Computed values

## Ba3Zr2O7 (I4/mmm)
r2SCAN results
in-plane strain for the best match to the Ge(001) substrate without symmetry breaking: 4.6 %
smallest commensurate supercell area on Ge(001) with at most 2% strain: 145 Å²
ε_misfit for the best simple lattice match to Ge(001) without symmetry breaking: 4.6 %
in-plane strain for the best simple epitaxial match to the germanium (001) substrate: 4.6 %